Relaxed structures from a DFT study of an N vacancy near the interface of Si3N4 on the polar faces of Al0.25Ga0.75N

They can include metastable forms and reference structures, such as a clean host or a free molecule. Learned potentials proposed many of the starting structures, and made any amorphous part.

A reaction's end (Al20Ga55H23N145Si50, charge +1), relaxed in r2SCAN:
293
Lattice="11.4786 0 0 -0.4415 11.4701 0 -0.3003 -0.2072 23.7841" pbc="T T T"
H 7.246 10.357 0.009
N 10.194 1.207 0.471
N 0.04 6.634 0.539
N 9.173 4.409 0.675
N 6.988 1.989 0.783
N 3.83 2.719 0.831
N 0.748 3.523 0.834
N 6.086 5.031 0.76
N 2.124 8.905 0.82
N 10.557 9.687 0.812
N 4.302 11.087 0.775
N 1.633 0.424 0.941
N 3.102 5.805 0.938
N 8.3 7.375 0.916
N 5.234 8.047 0.891
N 7.46 10.437 0.994
Ga 8.74 2.502 1.231
Al 0.4 1.684 1.346
Ga 1.797 7.055 1.344
Ga 10.137 7.861 1.311
Al 9.241 10.98 1.29
Ga 6.528 0.29 1.418
Ga 3.358 0.9 1.427
Ga 5.683 3.195 1.387
Ga 2.575 4.098 1.445
Ga 10.949 4.87 1.383
Ga 7.83 5.57 1.426
Al 4.763 6.273 1.433
Al 0.84 10.194 1.389
Ga 6.975 8.646 1.508
Ga 3.898 9.338 1.48
N 8.787 2.522 3.249
N 9.219 10.949 3.216
N 0.354 1.758 3.267
N 10.963 4.843 3.3
N 1.748 7.121 3.348
N 10.098 7.849 3.294
N 0.861 10.082 3.307
N 6.522 0.216 3.368
N 3.487 0.96 3.377
N 5.656 3.325 3.35
N 2.572 4.06 3.398
N 7.818 5.544 3.355
N 4.824 6.335 3.36
N 6.932 8.628 3.422
N 3.892 9.329 3.409
Ga 1.683 0.453 3.906
Ga 10.093 1.252 3.934
Ga 6.994 2.022 3.921
Ga 9.2 4.291 3.941
Al 3.045 5.831 3.905
Ga -0.007 6.598 3.928
Ga 8.295 7.346 3.913
Ga 10.547 9.679 3.875
Ga 7.447 10.444 3.949
Ga 3.899 2.757 3.978
Ga 0.805 3.518 3.956
Al 6.078 5.057 3.958
Al 5.206 8.085 3.995
Al 2.137 8.864 3.978
Ga 4.34 11.151 4.024
N 6.093 5.044 5.849
N 2.997 5.846 5.84
N 1.689 0.46 5.886
N 10.094 1.229 5.892
N 6.987 1.965 5.898
N 3.89 2.751 5.925
N 0.774 3.547 5.918
N 9.251 4.31 5.901
N -0.004 6.565 5.898
N 8.301 7.375 5.866
N 5.184 8.133 5.881
N 2.163 8.859 5.885
N 10.538 9.677 5.863
N 7.419 10.463 5.908
N 4.367 11.135 5.979
Ga 10.112 7.876 6.219
Al 6.543 0.222 6.523
Ga 8.759 2.502 6.51
Ga 5.662 3.256 6.529
Ga 2.571 4.051 6.519
Al 10.993 4.801 6.52
Ga 7.844 5.554 6.481
Ga 4.767 6.324 6.509
Al 1.736 7.106 6.474
Ga 6.959 8.663 6.479
Al 3.891 9.375 6.513
Ga 0.843 10.15 6.548
Ga 9.197 10.926 6.542
Ga 3.449 0.965 6.559
Ga 0.384 1.738 6.555
H 9.648 6.174 7.405
H 9.816 6.79 7.841
N 6.54 0.216 8.43
N 11.022 4.798 8.441
N 7.793 5.55 8.443
N 1.742 7.104 8.371
N 6.93 8.637 8.432
N 3.918 9.334 8.405
N 3.414 0.992 8.523
N 0.416 1.695 8.527
N 8.765 2.5 8.455
N 5.625 3.275 8.489
N 2.615 4.002 8.483
N 4.823 6.316 8.473
N 0.834 10.177 8.517
N 9.22 10.884 8.491
Ga 9.203 4.306 9.043
Al 5.197 8.092 9.032
Ga 10.095 1.22 9.116
Ga 6.982 1.998 9.095
Al 3.895 2.744 9.106
Al 6.079 5.015 9.063
Ga 3.033 5.8 9.098
Ga 0.051 6.586 9.093
Ga 8.175 7.348 9.083
Ga 2.158 8.869 9.12
Ga 7.429 10.419 9.091
Ga 4.31 11.138 9.067
Al 1.709 0.443 9.172
Ga 0.857 3.499 9.15
Ga 10.551 9.614 9.191
N 8.342 7.377 10.946
N 5.211 8.086 10.915
N 3.9 2.758 11.003
N 9.193 4.31 10.958
N 6.122 4.995 10.951
N 2.963 5.837 11.04
N -0.015 6.636 10.98
N 7.43 10.41 11.047
N 4.264 11.046 11.005
N 1.683 0.443 11.091
N 10.067 1.288 11.055
N 7.039 1.98 11.063
N 0.82 3.485 11.143
N 2.182 8.801 11.082
N 10.559 9.749 11.218
Ga 6.461 0.17 11.598
Al 8.785 2.571 11.587
Ga 5.664 3.219 11.644
Ga 10.965 4.846 11.551
Ga 7.851 5.599 11.607
Ga 4.781 6.271 11.569
Ga 10.103 7.907 11.623
Ga 6.971 8.61 11.588
Al 3.929 9.269 11.618
Ga 3.469 0.961 11.717
Al 0.351 1.693 11.665
Al 1.685 7.07 11.702
Ga 2.607 4.048 11.797
Ga 9.13 11.023 11.772
Ga 0.947 10.114 11.883
H 0.223 1.488 13.239
H 3.686 1.109 13.289
N 6.095 0.012 13.427
N 8.945 2.942 13.389
N 10.794 5.197 13.464
N 8.074 5.765 13.509
N 5.008 6.109 13.46
N 9.991 7.811 13.505
N 6.979 8.276 13.457
N 1.396 7.15 13.559
N 4.059 8.693 13.56
N 5.577 3.138 13.731
N 2.954 4.277 13.662
N 9.026 -0.01 13.805
N 1.574 9.829 13.817
H 6.55 3.39 13.945
H -0.017 4.529 13.891
Si 9.148 4.56 13.95
Si 8.395 7.412 14.021
H 4.262 9.627 13.958
Si -0.212 6.837 14.131
Si 5.486 7.616 14.056
Si 4.556 4.654 14.221
H 0.447 2.644 14.305
Si 2.384 8.344 14.329
H 9.325 10.967 14.361
Si 5.615 1.343 14.465
Si 6.96 11.18 14.491
Si 8.845 1.719 14.573
N 0.552 3.389 15.006
Si 2.174 3.897 15.127
Si 0.896 10.604 15.112
N 7.268 1.382 15.152
N 1.526 0.806 15.377
N 10.67 10.646 15.533
N 9.202 4.314 15.614
N 3.374 2.738 15.71
N 8.464 7.854 15.721
N 4.662 0.465 15.774
N 10.099 1.834 15.772
N 5.688 7.653 15.763
N 6.588 10.174 15.791
N 4.711 4.837 15.949
N -0.383 6.79 15.876
Si 10.619 3.454 16.038
N 2.808 8.045 16.012
Si -0.098 0.805 16.142
Si 3.024 1.178 16.146
H 9.04 5.105 16.224
N 1.951 5.254 16.249
Si 7.035 8.587 16.305
Si 4.541 3.346 16.846
Si 9.805 7.583 16.758
Si 4.371 7.928 16.758
N 1.284 10.02 16.751
Si 5.269 10.863 16.785
H 6.433 2.074 16.936
Si 0.502 5.749 17.013
Si 3.443 5.395 17.058
Si -0.367 10.195 17.155
N 4.244 9.576 17.391
N 11.078 4.207 17.476
Si 2.508 9.167 17.46
N 5.7 2.368 17.587
H 6.811 6.044 17.696
N 2.593 1.352 17.792
N 10.299 8.914 17.799
N -0.145 0.313 17.864
N 9.399 6.43 17.947
N 6.854 0.12 18.035
N 4.054 6.702 17.958
N 7.083 8.766 18.015
N 3.492 4.005 18.057
H 2.034 0.616 18.197
N 0.607 6.746 18.447
H 8.746 2.138 18.504
Si 7.927 5.99 18.653
Si 7.373 10.359 18.741
Si 2.668 2.733 18.794
Si 10.062 3.884 18.914
Si 5.918 1.276 19.015
N 9.643 2.204 18.981
N 8.355 4.426 19.2
Si 10.567 6.51 19.23
N 2.107 8.85 19.194
Si 10.36 0.682 19.278
N 8.978 10.669 19.366
Si 10.111 9.295 19.502
Si 6.5 8.123 19.578
Si 4.273 6.278 19.681
N 4.979 -0.063 19.814
N 1.294 3.027 19.824
Si 1.606 7.268 19.798
N 10.929 4.977 19.939
N 3.807 2.304 19.982
N 5.425 4.904 20.021
N 2.564 5.859 20.134
N 7.498 6.861 20.107
N 4.892 7.923 20.131
N 6.398 2.475 20.236
N 9.901 7.77 20.176
N 6.639 9.752 20.179
Si 7.109 4.043 20.294
N 2.14 0.319 20.366
Si 1.716 10.064 20.439
Si 1.126 4.654 20.47
N -0.029 9.887 20.46
Si 4.892 3.371 20.611
Si 3.773 0.743 20.651
Si 4.781 9.736 20.661
Si 1.125 1.596 20.908
N 10.986 0.936 20.998
H -0.389 10.702 20.974
Si 8.694 7.374 21.325
N 0.706 7.371 21.42
H 0.166 8.236 21.378
N 3.137 9.877 21.536
Si 7.262 10.092 21.774
N 8.366 0.284 22.012
N 7.346 4.323 22.035
N 0.776 4.831 22.186
N 9.545 6.031 22.22
N 8.208 8.746 22.185
H 7.558 0.834 22.328
N 4.071 0.945 22.331
N 4.504 3.652 22.268
N 5.532 10.149 22.267
Si 9.804 1.26 22.363
N 1.665 2.296 22.396
N 10.105 3.039 22.375
H 5.471 6.149 22.391
Si -0.164 6.243 22.495
Si 8.956 4.406 22.681
Si 5.761 4.756 22.787
Si 4.049 10.832 22.807
Si 3.42 2.417 22.892
Si 0.368 3.351 22.892
H 1.905 8.683 23.582
H 10.2 9.452 23.571
H 7.948 7.327 23.687
H 4.955 7.897 23.653

A reaction's end (Al20Ga55H23N145Si50, charge +1), relaxed in r2SCAN:
293
Lattice="11.4786 0 0 -0.4415 11.4701 0 -0.3003 -0.2072 23.7841" pbc="T T T"
H 7.264 10.366 0.011
N 10.186 1.198 0.479
N 0.028 6.627 0.541
N 9.166 4.4 0.675
N 6.979 1.979 0.784
N 3.818 2.712 0.832
N 0.737 3.517 0.838
N 6.071 5.024 0.758
N 2.105 8.898 0.839
N 10.546 9.678 0.821
N 4.292 11.08 0.776
N 8.284 7.366 0.911
N 5.217 8.041 0.888
N 1.62 0.413 0.957
N 3.081 5.801 0.95
N 7.457 10.433 1
Ga 8.733 2.49 1.233
Ga 10.123 7.853 1.315
Al 9.238 10.968 1.31
Ga 6.52 0.28 1.421
Ga 3.347 0.892 1.431
Al 0.39 1.677 1.355
Ga 5.673 3.186 1.385
Ga 10.939 4.867 1.391
Ga 7.817 5.558 1.418
Al 4.747 6.267 1.434
Ga 1.775 7.048 1.365
Al 0.82 10.185 1.413
Ga 2.563 4.09 1.451
Ga 6.96 8.641 1.5
Ga 3.882 9.332 1.484
N 9.217 10.927 3.238
N 0.342 1.752 3.277
N 8.78 2.502 3.253
N 5.643 3.308 3.347
N 10.95 4.839 3.31
N 7.801 5.52 3.34
N 10.076 7.833 3.289
N 0.835 10.07 3.332
N 6.514 0.202 3.371
N 3.475 0.948 3.382
N 2.558 4.051 3.403
N 4.806 6.325 3.359
N 1.717 7.112 3.373
N 6.913 8.62 3.413
N 3.873 9.321 3.412
Ga 1.669 0.443 3.913
Ga 10.085 1.232 3.945
Ga 6.984 2.009 3.921
Ga 9.187 4.275 3.936
Al 6.061 5.043 3.95
Al 3.025 5.824 3.909
Ga 8.273 7.325 3.894
Ga 10.527 9.637 3.926
Ga 3.886 2.747 3.978
Ga 0.791 3.513 3.964
Ga -0.047 6.6 3.964
Al 5.19 8.077 3.99
Al 2.119 8.857 3.992
Ga 7.441 10.429 3.954
Ga 4.33 11.141 4.026
N 6.072 5.024 5.837
N 2.976 5.843 5.843
N 8.239 7.322 5.817
N 1.678 0.452 5.893
N 10.093 1.203 5.907
N 6.982 1.952 5.899
N 3.877 2.745 5.924
N 0.759 3.546 5.929
N 9.244 4.292 5.896
N -0.055 6.561 5.947
N 5.162 8.126 5.874
N 2.149 8.857 5.899
N 10.516 9.598 5.924
N 7.423 10.446 5.917
N 4.365 11.128 5.983
Ga 10.005 7.801 6.361
Al 6.547 0.207 6.525
Ga 8.756 2.485 6.506
Ga 5.653 3.243 6.522
Ga 2.56 4.05 6.517
Al 10.968 4.802 6.52
Ga 7.834 5.522 6.455
Ga 4.757 6.314 6.497
Al 1.713 7.104 6.481
Ga 6.941 8.641 6.462
Al 3.882 9.37 6.516
Ga 3.446 0.96 6.557
Ga 0.38 1.735 6.559
Ga 0.826 10.142 6.561
Ga 9.208 10.893 6.559
H 9.524 7.515 7.986
N 6.568 0.206 8.433
N 10.99 4.853 8.426
N 7.787 5.49 8.398
N 1.767 7.12 8.375
N 6.924 8.631 8.417
N 3.931 9.342 8.407
N 3.455 1.021 8.521
N 0.426 1.719 8.537
N 8.775 2.494 8.452
N 5.632 3.268 8.483
N 2.614 4.016 8.485
N 4.837 6.315 8.463
N 0.918 10.261 8.529
N 9.262 10.862 8.522
Ga 9.2 4.309 9.028
Al 6.085 5.004 9.045
Ga 8.161 7.283 8.963
Al 5.207 8.095 9.022
Ga 10.099 1.235 9.122
Ga 6.99 1.994 9.091
Al 3.91 2.765 9.105
Ga 0.852 3.527 9.145
Ga 3.054 5.812 9.094
Ga 0.112 6.567 9.115
H 10.843 8.225 9.097
Ga 2.18 8.892 9.13
Ga 7.452 10.399 9.097
Ga 4.332 11.144 9.064
Al 1.768 0.506 9.181
Ga 10.703 9.854 9.349
N 8.403 7.399 10.844
N 9.211 4.317 10.945
N 6.15 5.011 10.935
N 5.232 8.092 10.906
N 3.921 2.781 11.004
N 2.983 5.851 11.038
N 0.011 6.629 10.996
N 4.282 11.056 11.004
N 1.716 0.474 11.105
N 10.082 1.303 11.061
N 7.053 1.986 11.06
N 0.832 3.501 11.137
N 2.196 8.818 11.093
N 7.458 10.416 11.053
N 10.597 9.813 11.313
Ga 7.009 8.601 11.549
Ga 6.482 0.172 11.595
Al 8.796 2.584 11.582
Ga 5.689 3.238 11.642
Ga 10.977 4.852 11.559
Ga 7.888 5.628 11.569
Ga 4.806 6.277 11.561
Ga 10.137 7.93 11.606
Al 3.953 9.276 11.615
Ga 3.506 0.986 11.719
Al 0.368 1.712 11.666
Al 1.706 7.081 11.709
Ga 2.621 4.064 11.793
Ga 9.135 11.055 11.822
Ga 0.997 10.148 11.934
H 0.233 1.504 13.239
H 3.752 1.138 13.296
N 6.106 0.013 13.422
N 8.952 2.951 13.386
N 6.997 8.273 13.427
N 10.806 5.202 13.468
N 8.094 5.779 13.477
N 5.02 6.112 13.453
N 10.005 7.818 13.489
N 1.408 7.164 13.563
N 4.076 8.698 13.556
N 5.585 3.151 13.725
N 2.958 4.285 13.661
N 9.033 0.004 13.816
N 1.606 9.845 13.836
H -0.009 4.534 13.9
Si 9.156 4.571 13.94
H 6.556 3.401 13.951
Si 8.409 7.42 14.007
Si 5.504 7.62 14.042
H 4.282 9.63 13.955
Si -0.201 6.846 14.127
Si 4.562 4.661 14.217
H 0.451 2.648 14.305
Si 2.404 8.35 14.334
H 9.331 10.982 14.377
Si 5.605 1.348 14.45
Si 6.963 11.194 14.495
Si 8.843 1.735 14.576
N 0.556 3.393 15.007
N 7.264 1.395 15.147
Si 2.178 3.903 15.126
Si 0.906 10.61 15.126
N 1.529 0.812 15.38
N 10.678 10.649 15.535
N 9.202 4.323 15.605
N 3.379 2.742 15.705
N 8.472 7.861 15.71
N 4.663 0.465 15.769
N 10.1 1.84 15.773
N 5.699 7.661 15.751
N 6.596 10.18 15.789
N 4.714 4.842 15.947
N -0.379 6.796 15.873
Si 10.62 3.461 16.035
N 2.818 8.047 16.014
Si -0.097 0.81 16.144
Si 3.028 1.182 16.146
H 9.039 5.111 16.219
N 1.953 5.259 16.248
Si 7.044 8.592 16.3
Si 4.544 3.349 16.843
Si 9.808 7.586 16.755
Si 4.383 7.93 16.754
N 1.289 10.021 16.759
Si 5.273 10.867 16.783
H 6.431 2.073 16.933
Si 0.503 5.754 17.012
Si 3.446 5.399 17.057
Si -0.364 10.198 17.159
N 4.252 9.577 17.39
N 11.076 4.212 17.473
Si 2.516 9.165 17.463
N 5.7 2.369 17.585
H 6.812 6.043 17.69
N 2.595 1.355 17.791
N 10.3 8.916 17.798
N -0.144 0.316 17.866
N 9.399 6.433 17.942
N 6.855 0.122 18.035
N 4.063 6.704 17.955
N 7.086 8.767 18.011
N 3.493 4.007 18.055
H 2.039 0.618 18.196
N 0.606 6.748 18.447
H 8.743 2.139 18.511
Si 7.927 5.99 18.649
Si 7.372 10.361 18.741
Si 2.669 2.735 18.794
Si 10.061 3.885 18.913
Si 5.915 1.277 19.014
N 9.643 2.205 18.98
N 8.354 4.427 19.198
Si 10.567 6.511 19.229
N 2.11 8.847 19.195
Si 10.359 0.683 19.28
N 8.978 10.67 19.364
Si 10.109 9.294 19.502
Si 6.5 8.123 19.575
Si 4.274 6.278 19.68
N 4.977 -0.065 19.813
N 1.295 3.027 19.825
Si 1.605 7.267 19.8
N 10.929 4.978 19.937
N 3.809 2.302 19.979
N 5.423 4.902 20.022
N 2.565 5.859 20.133
N 7.496 6.859 20.102
N 4.893 7.923 20.13
N 6.398 2.476 20.236
N 9.898 7.768 20.175
N 6.638 9.752 20.176
Si 7.107 4.045 20.294
N 2.139 0.318 20.364
Si 1.716 10.063 20.439
Si 1.124 4.652 20.473
N -0.029 9.885 20.457
Si 4.891 3.369 20.612
Si 3.771 0.742 20.65
Si 4.779 9.735 20.66
Si 1.123 1.594 20.908
N 10.984 0.933 20.999
H -0.389 10.699 20.972
Si 8.691 7.37 21.324
N 0.703 7.367 21.422
H 0.162 8.232 21.38
N 3.135 9.875 21.535
Si 7.258 10.088 21.774
N 8.363 0.279 22.013
N 7.34 4.322 22.035
N 0.771 4.826 22.188
N 9.541 6.025 22.218
N 8.203 8.741 22.183
H 7.555 0.83 22.328
N 4.066 0.942 22.331
N 4.496 3.648 22.267
N 5.528 10.147 22.267
Si 9.801 1.253 22.368
N 1.659 2.29 22.398
N 10.101 3.032 22.377
H 5.464 6.146 22.391
Si -0.169 6.238 22.498
Si 8.951 4.401 22.683
Si 5.753 4.753 22.787
Si 4.044 10.828 22.808
Si 3.413 2.412 22.894
Si 0.362 3.345 22.896
H 1.875 8.674 23.601
H 10.195 9.451 23.579
H 7.936 7.317 23.682
H 4.932 7.889 23.651

A reaction's end (Al20Ga55H23N145Si50, charge +1), relaxed in HSE06:
293
Lattice="11.4786 0 0 -0.4415 11.4701 0 -0.3003 -0.2072 23.7841" pbc="T T T"
H 7.305 10.314 0.022
N 10.201 1.197 0.474
N 0.041 6.626 0.532
N 9.175 4.401 0.673
N 6.994 1.974 0.806
N 3.834 2.71 0.83
N 0.754 3.516 0.831
N 6.09 5.021 0.76
N 2.129 8.897 0.836
N 10.566 9.676 0.829
N 4.309 11.073 0.771
N 8.307 7.367 0.922
N 5.247 8.038 0.913
N 1.641 0.413 0.96
N 3.105 5.799 0.962
N 7.476 10.416 1.011
Ga 8.748 2.49 1.233
Al 0.409 1.674 1.349
Ga 10.143 7.851 1.321
Al 9.256 10.967 1.315
Ga 6.54 0.268 1.419
Ga 3.369 0.89 1.429
Ga 5.688 3.186 1.388
Ga 2.58 4.088 1.449
Ga 10.953 4.862 1.377
Ga 7.833 5.562 1.428
Al 4.768 6.263 1.445
Ga 1.795 7.047 1.352
Al 0.845 10.185 1.413
Ga 6.989 8.628 1.538
Ga 3.905 9.327 1.489
N 9.234 10.928 3.241
N 0.362 1.748 3.271
N 8.796 2.503 3.251
N 10.966 4.829 3.294
N 10.106 7.829 3.298
N 0.869 10.07 3.325
N 6.534 0.193 3.374
N 3.499 0.947 3.382
N 5.663 3.311 3.353
N 2.577 4.048 3.401
N 7.825 5.53 3.356
N 4.831 6.322 3.37
N 1.744 7.109 3.358
N 3.902 9.316 3.418
N 6.951 8.606 3.453
Ga 1.693 0.442 3.906
Ga 10.104 1.237 3.935
Ga 7.001 2.004 3.918
Ga 9.205 4.273 3.936
Al 3.047 5.821 3.905
Ga -0.012 6.583 3.94
Ga 8.321 7.321 3.943
Ga 10.559 9.644 3.907
Ga 3.905 2.748 3.98
Ga 0.808 3.51 3.955
Al 6.086 5.043 3.963
Al 5.215 8.07 4.005
Al 2.146 8.848 3.987
Ga 7.46 10.427 3.968
Ga 4.35 11.137 4.03
N 3 5.838 5.841
N 1.697 0.453 5.892
N 10.108 1.219 5.896
N 6.991 1.947 5.899
N 3.894 2.744 5.925
N 0.778 3.534 5.915
N 9.254 4.285 5.892
N 6.1 5.03 5.853
N -0.002 6.519 5.906
N 8.331 7.324 5.896
N 5.189 8.118 5.89
N 2.168 8.847 5.895
N 10.559 9.624 5.881
N 7.438 10.441 5.933
N 4.376 11.122 5.986
Ga 10.139 7.802 6.348
Al 6.555 0.204 6.531
Ga 8.762 2.486 6.505
Ga 5.666 3.244 6.524
Ga 2.571 4.046 6.513
Al 10.982 4.776 6.518
Ga 7.866 5.524 6.474
Ga 4.769 6.307 6.511
Al 1.735 7.09 6.485
Ga 6.958 8.625 6.49
Al 3.896 9.362 6.519
Ga 0.845 10.141 6.538
Ga 9.234 10.921 6.541
Ga 3.46 0.96 6.555
Ga 0.395 1.735 6.557
H 8.8 9.086 7.462
H 9.308 8.708 7.881
N 6.547 0.206 8.439
N 8.751 2.505 8.45
N 10.976 4.811 8.412
N 7.798 5.519 8.417
N 1.687 7.112 8.374
N 3.911 9.331 8.412
N 3.437 1.008 8.52
N 0.421 1.719 8.533
N 5.625 3.273 8.485
N 2.605 4.014 8.476
N 4.804 6.311 8.474
N 6.921 8.605 8.463
N 0.861 10.216 8.525
N 9.236 10.945 8.531
Ga 9.197 4.307 9.027
Ga -0.143 6.69 8.97
Al 5.187 8.083 9.038
Ga 10.09 1.285 9.129
Ga 6.976 1.997 9.095
Al 3.893 2.765 9.101
Ga 0.84 3.544 9.132
Al 6.068 5.014 9.053
Ga 2.986 5.821 9.089
Ga 8.184 7.271 9.063
Ga 2.15 8.856 9.118
Ga 7.428 10.409 9.11
Ga 4.314 11.133 9.067
Al 1.744 0.495 9.172
Ga 10.646 9.921 9.345
N 9.184 4.325 10.947
N 6.117 5.008 10.944
N -0.042 6.673 10.915
N 8.342 7.389 10.928
N 5.203 8.089 10.921
N 3.895 2.777 11
N 2.948 5.855 11.033
N 4.262 11.053 11.006
N 1.683 0.465 11.09
N 10.064 1.314 11.068
N 7.033 1.988 11.062
N 0.81 3.517 11.125
N 2.171 8.822 11.08
N 7.431 10.419 11.063
N 10.559 9.792 11.273
Ga 10.958 4.889 11.513
Ga 6.456 0.179 11.602
Al 8.777 2.595 11.586
Ga 5.66 3.233 11.638
Ga 7.847 5.611 11.602
Ga 4.766 6.275 11.565
Ga 10.099 7.913 11.613
Ga 6.966 8.61 11.578
Al 3.923 9.272 11.612
Ga 3.476 0.981 11.709
Al 0.352 1.728 11.656
Al 1.651 7.087 11.665
Ga 2.595 4.071 11.788
Ga 9.104 11.067 11.816
Ga 0.975 10.141 11.916
H 0.242 1.506 13.229
H 3.688 1.122 13.287
N 6.097 0.038 13.432
N 8.937 2.956 13.387
N 10.793 5.211 13.442
N 8.074 5.773 13.5
N 5.005 6.105 13.455
N 1.376 7.171 13.537
N 9.979 7.821 13.495
N 6.971 8.275 13.45
N 4.051 8.692 13.555
N 5.569 3.144 13.733
N 2.946 4.286 13.659
N 9.022 0.012 13.818
N 1.577 9.843 13.825
H 6.539 3.4 13.947
H -0.018 4.545 13.863
Si 9.155 4.574 13.934
Si 8.386 7.416 14.016
Si 5.479 7.615 14.047
H 4.255 9.621 13.956
Si -0.224 6.848 14.118
Si 4.545 4.656 14.222
H 0.45 2.656 14.307
Si 2.378 8.347 14.319
H 9.319 10.995 14.38
Si 5.611 1.364 14.47
Si 6.952 11.205 14.501
Si 8.84 1.744 14.58
N 0.551 3.403 15.002
Si 2.171 3.913 15.127
Si 0.896 10.614 15.121
N 7.264 1.4 15.161
N 1.525 0.815 15.383
N 10.671 10.661 15.532
N 9.207 4.325 15.598
N 3.369 2.752 15.705
N 8.456 7.86 15.716
N 4.659 0.483 15.772
N 10.104 1.849 15.768
N 5.682 7.662 15.754
N 6.582 10.185 15.789
N 4.697 4.844 15.95
N -0.394 6.795 15.865
Si 10.621 3.469 16.028
N 2.801 8.051 16.004
Si -0.097 0.817 16.143
Si 3.023 1.192 16.146
H 9.038 5.109 16.212
N 1.941 5.263 16.252
Si 7.027 8.596 16.296
Si 4.366 7.936 16.749
N 1.276 10.025 16.75
Si 4.529 3.353 16.846
Si 9.799 7.587 16.752
Si 5.264 10.874 16.783
H 6.414 2.069 16.935
Si 0.486 5.758 17.008
Si 3.432 5.402 17.059
Si -0.374 10.204 17.153
Si 2.502 9.167 17.45
N 4.234 9.583 17.375
N 11.068 4.221 17.469
N 5.683 2.368 17.584
H 6.807 6.056 17.697
N 2.588 1.366 17.788
N 10.291 8.92 17.789
N -0.149 0.32 17.861
N 9.398 6.434 17.943
N 6.837 0.127 18.034
N 4.046 6.711 17.952
N 7.074 8.775 18.007
N 3.489 4.014 18.061
H 2.032 0.628 18.192
N 0.598 6.755 18.438
H 8.734 2.152 18.548
Si 7.927 5.998 18.652
Si 7.362 10.367 18.734
Si 2.671 2.737 18.799
Si 10.061 3.896 18.908
Si 5.897 1.286 19.013
N 9.65 2.216 18.98
N 8.354 4.435 19.2
Si 10.565 6.519 19.228
N 2.106 8.85 19.184
Si 10.36 0.69 19.277
N 8.972 10.678 19.354
Si 10.103 9.302 19.491
Si 6.497 8.129 19.57
Si 4.269 6.284 19.673
N 4.978 -0.063 19.812
N 1.3 3.035 19.827
Si 1.599 7.27 19.786
N 10.932 4.985 19.933
N 3.816 2.296 19.977
N 5.42 4.911 20.03
N 2.558 5.866 20.125
N 7.494 6.865 20.102
N 4.89 7.93 20.121
N 6.396 2.489 20.226
N 9.891 7.779 20.171
N 6.638 9.756 20.172
Si 7.102 4.059 20.293
N 2.137 0.322 20.356
N -0.029 9.892 20.439
Si 1.715 10.066 20.424
Si 1.126 4.663 20.467
Si 4.893 3.371 20.612
Si 3.769 0.734 20.654
Si 4.781 9.742 20.653
Si 1.128 1.601 20.904
N 10.988 0.936 20.998
H -0.386 10.705 20.954
Si 8.687 7.376 21.32
H 0.145 8.224 21.349
N 0.692 7.365 21.399
N 3.137 9.89 21.52
Si 7.259 10.09 21.769
N 8.374 0.274 22.021
N 7.345 4.325 22.032
N 0.772 4.828 22.182
N 9.541 6.029 22.214
N 8.195 8.74 22.184
H 7.566 0.828 22.323
N 4.066 0.94 22.332
N 4.505 3.643 22.268
N 5.53 10.147 22.257
Si 9.811 1.252 22.37
N 1.667 2.294 22.394
N 10.107 3.031 22.382
H 5.459 6.141 22.396
Si -0.172 6.237 22.485
Si 8.956 4.402 22.681
Si 5.76 4.749 22.786
Si 4.051 10.827 22.802
Si 3.42 2.411 22.891
Si 0.368 3.346 22.89
H 1.9 8.684 23.6
H 10.215 9.452 23.591
H 7.954 7.328 23.697
H 4.978 7.884 23.678
